Relaxed structures from a DFT study of F in place of O at the 180° domain wall on (100) in tetragonal BaTiO3

They can include metastable forms and reference structures, such as a clean host or a free molecule. Learned potentials proposed many of the starting structures, and made any amorphous part.

The defect with the wall at one place (Ba36FO107Ti36, charge +1), relaxed in r2SCAN+rVV10:
180
Lattice="8.3186 0 0 0 7.8106 0 -0.0004 0 35.1627" pbc="T T T"
Ba 4.151 0.02 0.006
Ba 8.31 0.02 0.006
O 2.07 1.971 -0.002
O 6.229 1.971 -0.002
Ba 4.151 3.924 0.006
Ba 8.31 3.924 0.006
O 2.07 5.877 -0.003
O 6.229 5.877 -0.003
O 2.121 0.019 1.952
O 6.28 0.019 1.952
O 0.109 1.972 1.96
Ti 1.938 1.972 1.962
O 4.269 1.972 1.96
Ti 6.097 1.972 1.962
O 2.121 3.924 1.952
O 6.28 3.924 1.952
O 0.109 5.877 1.96
Ti 1.938 5.877 1.963
O 4.269 5.877 1.96
Ti 6.097 5.877 1.962
Ba 4.092 0.019 3.911
Ba 8.251 0.019 3.911
O 2.117 1.972 3.911
O 6.276 1.972 3.911
Ba 4.092 3.924 3.911
Ba 8.251 3.924 3.911
O 2.117 5.877 3.911
O 6.276 5.877 3.911
O 2.114 0.019 5.866
O 6.273 0.019 5.866
O 0.109 1.972 5.864
Ti 1.932 1.972 5.86
O 4.269 1.972 5.864
Ti 6.092 1.972 5.86
O 2.114 3.924 5.866
O 6.273 3.924 5.866
O 0.109 5.877 5.864
Ti 1.932 5.877 5.859
O 4.269 5.877 5.864
Ti 6.091 5.877 5.859
Ba 4.092 0.019 7.814
Ba 8.252 0.019 7.814
O 2.117 1.972 7.822
O 6.276 1.972 7.822
Ba 4.092 3.924 7.814
Ba 8.252 3.924 7.814
O 2.117 5.877 7.822
O 6.276 5.877 7.822
O 2.122 0.019 9.781
O 6.281 0.019 9.781
O 0.11 1.972 9.769
Ti 1.939 1.972 9.758
O 4.269 1.972 9.769
Ti 6.098 1.972 9.758
O 2.122 3.924 9.781
O 6.281 3.924 9.781
O 0.111 5.877 9.769
Ti 1.939 5.877 9.756
O 4.27 5.877 9.769
Ti 6.098 5.877 9.757
Ba 4.153 0.02 11.72
Ba 8.312 0.019 11.719
O 2.07 1.972 11.736
O 6.228 1.971 11.736
Ba 4.153 3.924 11.72
Ba 8.312 3.924 11.719
O 2.07 5.877 11.737
O 6.23 5.877 11.737
O 2.019 0.018 13.69
O 6.178 0.018 13.691
Ti 2.199 1.972 13.665
O 4.028 1.972 13.69
Ti 6.359 1.972 13.665
O 8.189 1.972 13.685
O 2.019 3.925 13.691
O 6.178 3.925 13.691
Ti 2.201 5.878 13.661
O 4.03 5.877 13.688
Ti 6.359 5.878 13.661
O 8.189 5.877 13.689
Ba 0.04 0.018 15.623
Ba 4.2 0.02 15.625
O 2.008 1.971 15.647
Ba 0.04 3.925 15.623
Ba 4.2 3.924 15.625
O 6.181 1.972 15.65
O 2.021 5.877 15.655
O 6.178 5.877 15.655
O 2.011 0.016 17.606
O 6.178 0.018 17.605
Ti 2.179 1.973 17.567
O 4.013 1.972 17.584
Ti 6.36 1.972 17.57
O 8.188 1.972 17.601
O 2.011 3.926 17.606
O 6.178 3.925 17.605
Ti 2.193 5.878 17.566
O 4.021 5.877 17.607
Ti 6.36 5.877 17.565
O 8.185 5.877 17.6
Ba 0.023 0.022 19.532
Ba 4.179 0.053 19.499
Ba 0.023 3.922 19.532
Ba 4.179 3.892 19.499
O 2.005 1.971 19.553
O 6.167 1.971 19.552
O 2.017 5.876 19.581
O 6.198 5.877 19.576
Ti 2.192 1.974 21.493
O 4.019 1.972 21.493
Ti 6.357 1.974 21.493
O 8.183 1.972 21.493
O 2.031 3.947 21.493
O 6.2 3.944 21.493
Ti 2.233 5.879 21.493
O 4.129 5.878 21.493
Ti 6.061 5.879 21.493
F 8.258 5.877 21.493
O 2.03 7.806 21.493
O 6.2 7.808 21.493
O 2.004 1.971 23.433
O 6.166 1.971 23.434
O 2.016 5.876 23.404
O 6.197 5.876 23.41
Ba 0.022 0.022 23.454
Ba 4.178 0.053 23.486
Ba 0.022 3.922 23.454
Ba 4.178 3.892 23.486
O 2.009 0.016 25.379
O 6.176 0.018 25.381
Ti 2.176 1.974 25.418
O 4.011 1.972 25.402
Ti 6.358 1.972 25.415
O 8.186 1.972 25.385
O 2.009 3.926 25.379
O 6.176 3.925 25.381
Ti 2.191 5.879 25.42
O 4.019 5.877 25.379
Ti 6.358 5.878 25.419
O 8.183 5.877 25.386
O 2.005 1.971 27.338
O 6.177 1.971 27.335
O 2.017 5.876 27.33
O 6.174 5.877 27.331
Ba 0.038 0.019 27.362
Ba 4.198 0.02 27.36
Ba 0.038 3.926 27.362
Ba 4.198 3.924 27.36
O 2.02 0.017 29.291
O 6.178 0.018 29.291
Ti 2.199 1.973 29.32
O 4.024 1.972 29.298
Ti 6.36 1.973 29.32
O 8.184 1.972 29.302
O 2.02 3.925 29.291
O 6.178 3.925 29.291
Ti 2.202 5.878 29.324
O 4.026 5.877 29.299
Ti 6.359 5.878 29.323
O 8.184 5.877 29.299
O 2.02 1.971 31.247
O 6.178 1.971 31.247
O 2.02 5.876 31.245
O 6.179 5.877 31.246
Ba 0.044 0.02 31.263
Ba 4.203 0.02 31.263
Ba 0.044 3.925 31.263
Ba 4.203 3.924 31.263
O 2.019 0.018 33.206
O 6.178 0.018 33.206
Ti 2.2 1.972 33.22
O 4.029 1.972 33.205
Ti 6.36 1.972 33.22
O 8.189 1.972 33.205
O 2.019 3.924 33.206
O 6.178 3.924 33.206
Ti 2.201 5.878 33.222
O 4.03 5.877 33.205
Ti 6.36 5.878 33.222
O 8.189 5.877 33.205

The defect with the wall at one place (Ba36FO107Ti36, charge +1), relaxed in r2SCAN+rVV10:
180
Lattice="8.3186 0 0 0 7.8106 0 -0.0004 0 35.1627" pbc="T T T"
Ba 4.137 0.02 -0.003
Ba 8.297 0.02 -0.003
O 2.062 1.971 0.014
O 6.22 1.971 0.013
Ba 4.137 3.924 -0.003
Ba 8.297 3.924 -0.003
O 2.061 5.877 0.015
O 6.22 5.877 0.015
Ti 1.931 1.972 1.942
Ti 6.091 1.972 1.942
Ti 1.931 5.877 1.939
Ti 6.089 5.877 1.938
O 2.112 0.018 1.969
O 6.271 0.018 1.968
O 0.101 1.972 1.963
O 4.262 1.972 1.968
O 2.112 3.925 1.969
O 6.271 3.925 1.968
O 0.101 5.877 1.967
O 4.26 5.877 1.966
Ba 4.09 0.02 3.902
Ba 8.25 0.018 3.901
O 2.109 1.972 3.928
O 6.282 1.971 3.925
Ba 4.09 3.924 3.902
Ba 8.25 3.925 3.901
O 2.112 5.877 3.933
O 6.269 5.877 3.933
Ti 1.93 1.971 5.848
Ti 6.111 1.972 5.845
Ti 1.93 5.876 5.843
Ti 6.097 5.877 5.843
O 2.112 0.019 5.882
O 6.279 0.016 5.884
O 0.102 1.972 5.878
O 4.277 1.972 5.862
O 2.112 3.926 5.882
O 6.279 3.926 5.884
O 0.105 5.877 5.877
O 4.269 5.877 5.885
Ba 8.266 0.021 7.809
Ba 4.111 0.052 7.777
O 2.123 1.972 7.83
O 6.284 1.971 7.83
Ba 4.111 3.891 7.777
Ba 8.266 3.921 7.809
O 2.092 5.878 7.854
O 6.273 5.877 7.859
O 0.106 1.972 9.771
Ti 1.932 1.972 9.77
O 4.271 1.971 9.771
Ti 6.097 1.971 9.771
O 2.09 3.946 9.771
O 6.258 3.947 9.771
F 0.031 5.877 9.771
Ti 2.229 5.877 9.77
O 4.16 5.877 9.771
Ti 6.056 5.876 9.77
O 2.089 7.81 9.771
O 6.259 7.806 9.771
Ba 8.267 0.021 11.731
O 2.123 1.972 11.712
O 6.285 1.971 11.711
Ba 8.267 3.921 11.731
O 2.092 5.878 11.688
O 6.273 5.876 11.682
Ba 4.112 0.052 11.764
Ba 4.112 3.892 11.764
O 2.113 0.019 13.659
O 6.281 0.015 13.657
O 0.103 1.971 13.663
Ti 1.932 1.971 13.693
O 4.279 1.971 13.68
Ti 6.113 1.973 13.696
O 2.113 3.926 13.659
O 6.281 3.925 13.657
O 0.105 5.877 13.664
Ti 1.931 5.876 13.697
O 4.271 5.877 13.657
Ti 6.099 5.878 13.697
Ba 4.091 0.02 15.638
Ba 8.251 0.018 15.64
O 2.112 1.972 15.613
O 6.285 1.971 15.616
Ba 4.091 3.924 15.638
Ba 8.251 3.925 15.64
O 2.115 5.877 15.609
O 6.273 5.876 15.608
O 2.111 0.019 17.569
O 6.27 0.017 17.569
O 0.106 1.972 17.58
Ti 1.93 1.972 17.597
O 4.266 1.972 17.575
Ti 6.09 1.972 17.597
O 2.111 3.925 17.569
O 6.27 3.925 17.569
O 0.106 5.877 17.576
Ti 1.93 5.877 17.601
O 4.264 5.877 17.577
Ti 6.088 5.878 17.601
Ba 4.086 0.02 19.54
Ba 8.245 0.019 19.541
O 2.112 1.972 19.524
O 6.27 1.971 19.524
Ba 4.086 3.924 19.54
Ba 8.245 3.924 19.541
O 2.11 5.877 19.523
O 6.269 5.876 19.523
O 2.111 0.018 21.484
O 6.271 0.018 21.484
O 0.101 1.972 21.483
Ti 1.93 1.972 21.497
O 4.26 1.971 21.483
Ti 6.089 1.972 21.497
O 2.111 3.924 21.484
O 6.271 3.924 21.484
O 0.101 5.877 21.483
Ti 1.929 5.877 21.499
O 4.26 5.877 21.483
Ti 6.088 5.877 21.499
Ba 4.139 0.02 23.446
Ba 8.298 0.02 23.445
O 2.061 1.971 23.438
O 6.22 1.971 23.438
Ba 4.139 3.924 23.446
Ba 8.298 3.924 23.445
O 2.061 5.877 23.438
O 6.22 5.876 23.438
O 2.01 0.018 25.393
O 6.169 0.018 25.392
Ti 2.192 1.973 25.402
O 4.021 1.971 25.4
Ti 6.352 1.973 25.402
O 8.18 1.972 25.4
O 2.01 3.924 25.393
O 6.169 3.924 25.392
Ti 2.193 5.878 25.402
O 4.021 5.877 25.4
Ti 6.352 5.878 25.402
O 8.18 5.877 25.4
Ba 0.039 0.02 27.351
Ba 4.198 0.02 27.351
O 2.014 1.971 27.352
O 6.173 1.971 27.351
Ba 0.039 3.925 27.351
Ba 4.198 3.925 27.351
O 2.014 5.876 27.352
O 6.173 5.876 27.352
O 2.017 0.018 29.307
O 6.176 0.018 29.307
Ti 2.198 1.973 29.3
O 4.021 1.971 29.305
Ti 6.357 1.973 29.3
O 8.18 1.971 29.305
O 2.016 3.924 29.307
O 6.176 3.923 29.307
Ti 2.198 5.878 29.299
O 4.021 5.877 29.305
Ti 6.358 5.878 29.299
O 8.18 5.877 29.305
Ba 0.038 0.02 31.254
Ba 4.197 0.02 31.254
O 2.014 1.971 31.262
O 6.173 1.971 31.262
Ba 0.038 3.925 31.254
Ba 4.197 3.925 31.254
O 2.014 5.876 31.263
O 6.173 5.876 31.262
O 2.008 0.018 33.221
O 6.168 0.018 33.221
Ti 2.191 1.973 33.198
O 4.02 1.972 33.209
Ti 6.351 1.973 33.199
O 8.18 1.972 33.209
O 2.008 3.924 33.221
O 6.168 3.924 33.221
Ti 2.192 5.878 33.196
O 4.02 5.877 33.21
Ti 6.351 5.878 33.196
O 8.179 5.877 33.209

The defect with the wall at one place (Ba36FO107Ti36, charge +1), relaxed in r2SCAN+rVV10:
180
Lattice="8.3186 0 0 0 7.8106 0 -0.0004 0 35.1627" pbc="T T T"
Ba 4.146 0.02 0.001
Ba 8.305 0.02 0
O 2.067 1.972 0.002
O 6.226 1.972 0.002
Ba 4.146 3.925 0.001
Ba 8.305 3.925 0
O 2.067 5.877 0.002
O 6.226 5.877 0.002
O 2.116 0.019 1.956
O 6.276 0.019 1.956
O 0.106 1.972 1.96
Ti 1.934 1.973 1.952
O 4.265 1.972 1.96
Ti 6.094 1.973 1.952
O 2.116 3.925 1.956
O 6.276 3.925 1.956
O 0.106 5.878 1.96
Ti 1.934 5.878 1.951
O 4.265 5.878 1.96
Ti 6.093 5.878 1.951
Ba 4.089 0.02 3.906
Ba 8.248 0.02 3.906
O 2.114 1.972 3.915
O 6.273 1.972 3.916
Ba 4.089 3.925 3.906
Ba 8.248 3.925 3.906
O 2.114 5.878 3.916
O 6.273 5.878 3.916
Ti 1.931 5.878 5.848
Ti 6.09 5.878 5.848
O 2.112 0.019 5.871
O 6.271 0.019 5.871
O 0.107 1.972 5.865
Ti 1.931 1.972 5.851
O 4.267 1.972 5.864
Ti 6.09 1.972 5.851
O 2.112 3.925 5.871
O 6.271 3.925 5.871
O 0.107 5.878 5.865
O 4.266 5.878 5.865
Ba 4.092 0.021 7.81
Ba 8.251 0.02 7.809
O 2.116 1.972 7.826
O 6.274 1.972 7.827
Ba 4.092 3.924 7.81
Ba 8.251 3.925 7.809
O 2.116 5.878 7.828
O 6.275 5.877 7.828
Ti 1.941 5.878 9.747
Ti 6.098 5.878 9.748
O 2.123 0.019 9.786
O 6.281 0.018 9.787
O 0.108 1.972 9.767
Ti 1.938 1.972 9.751
O 4.269 1.972 9.772
Ti 6.099 1.973 9.752
O 2.123 3.925 9.786
O 6.281 3.925 9.787
O 0.111 5.878 9.772
O 4.269 5.877 9.772
Ba 4.153 0.021 11.716
Ba 8.312 0.019 11.714
O 2.061 1.972 11.739
O 6.234 1.971 11.742
Ba 4.153 3.924 11.716
Ba 8.312 3.926 11.714
O 2.073 5.878 11.747
O 6.23 5.877 11.746
O 2.013 0.018 13.697
O 6.18 0.018 13.695
Ti 2.181 1.972 13.66
O 4.021 1.972 13.68
Ti 6.362 1.974 13.663
O 8.196 1.972 13.696
O 2.013 3.928 13.697
O 6.18 3.924 13.695
Ti 2.195 5.877 13.658
O 4.029 5.877 13.703
Ti 6.362 5.879 13.658
O 8.193 5.877 13.696
Ba 0.028 0.023 15.625
Ba 4.184 0.052 15.592
O 2.012 1.973 15.647
O 6.174 1.971 15.647
Ba 0.029 3.923 15.625
Ba 4.184 3.892 15.592
O 2.025 5.878 15.676
O 6.205 5.876 15.671
Ti 2.198 1.971 17.586
O 4.024 1.972 17.587
Ti 6.363 1.974 17.585
O 8.188 1.973 17.587
O 2.036 3.949 17.587
O 6.205 3.945 17.587
Ti 2.239 5.877 17.585
O 4.135 5.877 17.587
Ti 6.066 5.878 17.586
F 8.263 5.877 17.587
O 2.036 7.808 17.587
O 6.206 7.808 17.587
Ba 0.026 0.023 19.547
O 2.008 1.973 19.527
O 6.17 1.971 19.528
Ba 0.027 3.922 19.547
O 2.021 5.878 19.499
O 6.202 5.877 19.505
Ba 4.182 0.052 19.58
Ba 4.182 3.892 19.58
O 2.012 0.017 21.473
O 6.18 0.018 21.476
Ti 2.18 1.973 21.511
O 4.014 1.972 21.496
Ti 6.361 1.973 21.508
O 8.189 1.972 21.479
O 2.012 3.927 21.473
O 6.18 3.925 21.476
Ti 2.194 5.878 21.512
O 4.022 5.877 21.473
Ti 6.361 5.878 21.512
O 8.187 5.877 21.48
O 2.007 1.972 23.432
O 6.179 1.972 23.429
O 2.019 5.877 23.424
O 6.176 5.877 23.426
Ba 0.04 0.019 23.455
Ba 4.2 0.021 23.453
Ba 0.04 3.926 23.455
Ba 4.2 3.924 23.453
O 2.021 0.018 25.385
O 6.18 0.018 25.385
Ti 2.2 1.973 25.412
O 4.025 1.972 25.391
Ti 6.361 1.973 25.412
O 8.185 1.972 25.396
O 2.021 3.926 25.385
O 6.18 3.925 25.385
Ti 2.203 5.879 25.416
O 4.027 5.878 25.393
Ti 6.36 5.879 25.415
O 8.185 5.878 25.393
O 2.019 1.972 27.34
O 6.177 1.971 27.34
O 2.019 5.877 27.339
O 6.178 5.877 27.34
Ba 0.045 0.021 27.355
Ba 4.204 0.021 27.355
Ba 0.045 3.925 27.355
Ba 4.204 3.925 27.355
O 2.023 0.019 29.296
O 6.182 0.018 29.296
Ti 2.204 1.974 29.312
O 4.027 1.972 29.301
Ti 6.363 1.974 29.311
O 8.186 1.972 29.3
O 2.023 3.925 29.296
O 6.182 3.924 29.296
Ti 2.204 5.879 29.313
O 4.027 5.878 29.301
Ti 6.363 5.879 29.313
O 8.187 5.878 29.301
Ba 0.045 0.021 31.258
Ba 4.204 0.021 31.258
O 2.02 1.972 31.251
O 6.179 1.972 31.251
Ba 0.045 3.925 31.258
Ba 4.204 3.925 31.258
O 2.02 5.877 31.25
O 6.179 5.877 31.251
O 2.016 0.019 33.21
O 6.176 0.019 33.211
Ti 2.199 1.973 33.211
O 4.027 1.972 33.205
Ti 6.358 1.973 33.21
O 8.187 1.972 33.205
O 2.016 3.925 33.21
O 6.176 3.925 33.211
Ti 2.199 5.879 33.211
O 4.027 5.878 33.205
Ti 6.358 5.878 33.21
O 8.187 5.878 33.205

The defect with the wall at one place (Ba36FO107Ti36, charge +1), relaxed in r2SCAN+rVV10:
180
Lattice="8.3186 0 0 0 7.8106 0 -0.0004 0 35.1627" pbc="T T T"
Ba 4.145 0.02 0.001
Ba 8.304 0.02 0.001
O 2.066 1.972 0.002
O 6.225 1.972 0.002
Ba 4.145 3.925 0.001
Ba 8.304 3.925 0.001
O 2.066 5.877 0.002
O 6.225 5.877 0.002
O 2.115 0.019 1.956
O 6.274 0.019 1.956
O 0.104 1.972 1.96
Ti 1.932 1.973 1.953
O 4.263 1.972 1.96
Ti 6.092 1.973 1.953
O 2.115 3.925 1.956
O 6.274 3.925 1.956
O 0.104 5.878 1.96
Ti 1.932 5.878 1.952
O 4.263 5.878 1.96
Ti 6.091 5.878 1.951
Ba 4.086 0.02 3.906
Ba 8.245 0.02 3.906
O 2.11 1.972 3.916
O 6.27 1.972 3.916
Ba 4.086 3.925 3.906
Ba 8.245 3.925 3.906
O 2.11 5.878 3.916
O 6.27 5.877 3.916
Ti 1.926 5.877 5.849
Ti 6.085 5.877 5.848
O 2.108 0.019 5.871
O 6.267 0.019 5.871
O 0.103 1.972 5.865
Ti 1.926 1.972 5.852
O 4.262 1.972 5.864
Ti 6.086 1.972 5.851
O 2.108 3.925 5.871
O 6.267 3.925 5.871
O 0.103 5.878 5.865
O 4.262 5.878 5.865
Ba 4.085 0.021 7.81
Ba 8.245 0.02 7.809
O 2.112 1.973 7.826
O 6.27 1.972 7.827
Ba 4.085 3.924 7.81
Ba 8.245 3.925 7.809
O 2.111 5.878 7.828
O 6.27 5.877 7.829
Ti 1.929 5.878 9.748
Ti 6.087 5.878 9.746
O 2.109 0.019 9.783
O 6.268 0.018 9.783
O 0.103 1.972 9.77
Ti 1.927 1.972 9.753
O 4.263 1.972 9.774
Ti 6.088 1.973 9.752
O 2.109 3.926 9.783
O 6.268 3.925 9.783
O 0.105 5.878 9.774
O 4.263 5.878 9.773
Ba 4.088 0.021 11.713
Ba 8.249 0.019 11.711
O 2.105 1.973 11.737
O 6.277 1.971 11.735
Ba 4.088 3.925 11.713
Ba 8.249 3.926 11.711
O 2.114 5.878 11.744
O 6.271 5.877 11.745
O 2.112 0.02 13.695
O 6.28 0.017 13.698
O 0.091 1.972 13.685
Ti 1.924 1.972 13.658
O 4.268 1.972 13.668
Ti 6.107 1.974 13.653
O 2.112 3.926 13.695
O 6.28 3.925 13.698
O 0.106 5.878 13.688
Ti 1.933 5.877 13.655
O 4.271 5.877 13.697
Ti 6.101 5.879 13.652
Ba 8.294 0.024 15.622
Ba 4.134 0.055 15.589
O 2.061 1.973 15.64
O 6.223 1.971 15.646
Ba 4.134 3.89 15.589
Ba 8.294 3.921 15.622
O 2.08 5.879 15.667
O 6.263 5.876 15.673
Ti 2.197 1.97 17.588
O 4.029 1.972 17.589
Ti 6.364 1.974 17.585
O 8.196 1.972 17.589
O 2.036 3.95 17.581
O 6.206 3.944 17.586
Ti 2.233 5.876 17.584
O 4.14 5.878 17.583
Ti 6.06 5.879 17.58
F 8.29 5.878 17.584
O 2.036 7.808 17.581
O 6.206 7.809 17.586
Ba 0.029 0.022 19.546
O 2.014 1.973 19.525
O 6.176 1.971 19.529
Ba 0.03 3.923 19.546
O 2.031 5.878 19.497
O 6.212 5.876 19.501
Ba 4.186 0.052 19.579
Ba 4.187 3.892 19.578
O 2.016 0.017 21.472
O 6.184 0.018 21.475
Ti 2.184 1.973 21.512
O 4.018 1.972 21.495
Ti 6.365 1.973 21.507
O 8.194 1.972 21.479
O 2.016 3.927 21.472
O 6.184 3.925 21.475
Ti 2.199 5.878 21.513
O 4.027 5.878 21.473
Ti 6.366 5.878 21.509
O 8.192 5.878 21.48
O 2.01 1.972 23.431
O 6.183 1.972 23.429
O 2.024 5.877 23.424
O 6.181 5.877 23.424
Ba 0.044 0.019 23.454
Ba 4.205 0.021 23.453
Ba 0.044 3.926 23.454
Ba 4.205 3.925 23.453
O 2.024 0.018 25.384
O 6.183 0.018 25.385
Ti 2.203 1.973 25.413
O 4.028 1.972 25.391
Ti 6.364 1.974 25.412
O 8.188 1.972 25.395
O 2.024 3.925 25.384
O 6.183 3.925 25.385
Ti 2.206 5.879 25.416
O 4.03 5.878 25.393
Ti 6.364 5.879 25.414
O 8.188 5.878 25.392
O 2.021 1.972 27.34
O 6.179 1.971 27.34
O 2.022 5.877 27.338
O 6.181 5.877 27.339
Ba 0.047 0.02 27.355
Ba 4.206 0.021 27.355
Ba 0.047 3.925 27.355
Ba 4.206 3.925 27.355
O 2.024 0.019 29.296
O 6.184 0.018 29.296
Ti 2.205 1.974 29.313
O 4.029 1.972 29.301
Ti 6.365 1.974 29.312
O 8.188 1.972 29.3
O 2.024 3.925 29.296
O 6.184 3.924 29.296
Ti 2.206 5.879 29.314
O 4.029 5.878 29.301
Ti 6.365 5.88 29.313
O 8.188 5.878 29.301
Ba 0.045 0.021 31.258
Ba 4.205 0.021 31.258
O 2.021 1.972 31.25
O 6.18 1.972 31.251
Ba 0.045 3.925 31.258
Ba 4.205 3.925 31.258
O 2.021 5.877 31.25
O 6.18 5.877 31.251
O 2.016 0.019 33.21
O 6.176 0.019 33.21
Ti 2.199 1.974 33.211
O 4.027 1.972 33.206
Ti 6.358 1.973 33.211
O 8.187 1.972 33.206
O 2.016 3.925 33.21
O 6.176 3.925 33.211
Ti 2.199 5.879 33.211
O 4.027 5.878 33.206
Ti 6.358 5.878 33.211
O 8.187 5.878 33.206

The defect with the wall at one place (Ba36FO107Ti36, charge +1), relaxed in r2SCAN+rVV10:
180
Lattice="8.3186 0 0 0 7.8106 0 -0.0004 0 35.1627" pbc="T T T"
Ba 4.145 0.02 0.001
Ba 8.304 0.02 0.001
O 2.065 1.972 0.002
O 6.225 1.972 0.002
Ba 4.145 3.925 0.001
Ba 8.304 3.925 0.001
O 2.065 5.877 0.002
O 6.225 5.877 0.002
O 2.114 0.019 1.957
O 6.274 0.019 1.957
O 0.103 1.972 1.96
Ti 1.932 1.973 1.953
O 4.263 1.972 1.96
Ti 6.091 1.973 1.953
O 2.114 3.925 1.957
O 6.273 3.925 1.957
O 0.103 5.877 1.96
Ti 1.932 5.878 1.952
O 4.263 5.878 1.96
Ti 6.091 5.878 1.952
Ba 4.085 0.02 3.906
Ba 8.245 0.02 3.907
O 2.11 1.972 3.916
O 6.27 1.972 3.916
Ba 4.085 3.925 3.906
Ba 8.245 3.925 3.907
O 2.11 5.878 3.917
O 6.269 5.878 3.917
Ti 6.085 5.877 5.849
O 2.107 0.02 5.871
O 6.266 0.019 5.871
O 0.103 1.972 5.865
Ti 1.926 1.972 5.852
O 4.262 1.972 5.865
Ti 6.085 1.972 5.852
O 2.107 3.925 5.871
O 6.266 3.925 5.871
O 0.102 5.878 5.865
Ti 1.926 5.877 5.85
O 4.262 5.878 5.865
Ba 4.085 0.021 7.81
Ba 8.244 0.02 7.81
O 2.112 1.973 7.827
O 6.27 1.972 7.827
Ba 4.085 3.924 7.81
Ba 8.244 3.925 7.81
O 2.11 5.878 7.829
O 6.269 5.877 7.829
Ti 1.928 5.877 9.749
Ti 6.085 5.878 9.747
O 2.108 0.019 9.783
O 6.267 0.018 9.783
O 0.103 1.972 9.771
Ti 1.927 1.972 9.753
O 4.264 1.972 9.775
Ti 6.088 1.973 9.752
O 2.108 3.926 9.783
O 6.267 3.925 9.783
O 0.103 5.878 9.774
O 4.261 5.877 9.774
Ba 4.087 0.021 11.713
Ba 8.248 0.019 11.711
O 2.108 1.973 11.738
O 6.281 1.971 11.736
Ba 4.087 3.925 11.713
Ba 8.248 3.926 11.711
O 2.11 5.878 11.744
O 6.267 5.877 11.744
O 2.108 0.02 13.693
O 6.276 0.016 13.695
O 0.098 1.972 13.688
Ti 1.926 1.971 13.658
O 4.274 1.972 13.671
Ti 6.108 1.974 13.653
O 2.108 3.927 13.693
O 6.276 3.926 13.695
O 0.099 5.877 13.688
Ti 1.925 5.877 13.655
O 4.265 5.877 13.695
Ti 6.093 5.879 13.651
Ba 8.262 0.021 15.62
Ba 4.105 0.052 15.587
O 2.116 1.974 15.639
O 6.278 1.971 15.642
Ba 4.105 3.893 15.587
Ba 8.262 3.923 15.621
O 2.079 5.879 15.667
O 6.261 5.876 15.672
O 2.086 0.001 17.582
O 0.097 1.973 17.577
Ti 1.929 1.97 17.58
O 4.263 1.972 17.577
Ti 6.095 1.974 17.578
O 2.086 3.947 17.582
O 6.255 3.947 17.587
F 0.001 5.878 17.583
Ti 2.232 5.875 17.585
O 4.152 5.878 17.584
Ti 6.059 5.879 17.581
O 6.255 7.806 17.587
Ba 8.317 0.024 19.544
O 2.069 1.973 19.522
O 6.23 1.971 19.527
Ba 8.317 3.921 19.544
O 2.029 5.879 19.495
O 6.211 5.876 19.502
Ba 4.158 0.055 19.577
Ba 4.158 3.89 19.577
O 2.012 0.018 21.47
O 6.18 0.019 21.473
Ti 2.185 1.972 21.512
O 4.024 1.972 21.499
Ti 6.368 1.973 21.507
O 8.201 1.972 21.482
O 2.012 3.927 21.47
O 6.18 3.924 21.473
Ti 2.191 5.878 21.513
O 4.02 5.877 21.471
Ti 6.359 5.878 21.51
O 8.186 5.877 21.479
O 2.014 1.972 23.432
O 6.187 1.971 23.43
O 2.021 5.877 23.423
O 6.178 5.877 23.424
Ba 0.043 0.019 23.455
Ba 4.204 0.021 23.453
Ba 0.043 3.926 23.455
Ba 4.204 3.924 23.453
O 2.023 0.018 25.385
O 6.182 0.018 25.385
Ti 2.203 1.973 25.414
O 4.028 1.972 25.392
Ti 6.364 1.974 25.412
O 8.188 1.972 25.396
O 2.023 3.926 25.385
O 6.182 3.925 25.385
Ti 2.205 5.879 25.418
O 4.028 5.878 25.394
Ti 6.362 5.879 25.416
O 8.187 5.877 25.393
O 2.021 1.972 27.34
O 6.179 1.971 27.341
O 2.021 5.877 27.339
O 6.18 5.877 27.339
Ba 0.046 0.021 27.356
Ba 4.206 0.021 27.356
Ba 0.046 3.925 27.356
Ba 4.206 3.925 27.356
O 2.024 0.019 29.296
O 6.183 0.018 29.297
Ti 2.205 1.974 29.313
O 4.028 1.972 29.302
Ti 6.364 1.974 29.313
O 8.188 1.972 29.301
O 2.024 3.924 29.296
O 6.183 3.924 29.297
Ti 2.205 5.879 29.315
O 4.028 5.877 29.301
Ti 6.364 5.88 29.314
O 8.188 5.877 29.302
Ba 0.045 0.021 31.259
Ba 4.204 0.021 31.259
O 2.02 1.972 31.251
O 6.18 1.971 31.251
Ba 0.045 3.925 31.259
Ba 4.204 3.925 31.259
O 2.021 5.877 31.251
O 6.18 5.877 31.251
O 2.016 0.019 33.211
O 6.175 0.019 33.211
Ti 2.198 1.974 33.212
O 4.027 1.972 33.206
Ti 6.358 1.973 33.211
O 8.186 1.972 33.206
O 2.016 3.924 33.211
O 6.175 3.925 33.211
Ti 2.198 5.879 33.212
O 4.027 5.878 33.206
Ti 6.358 5.878 33.212
O 8.186 5.878 33.206
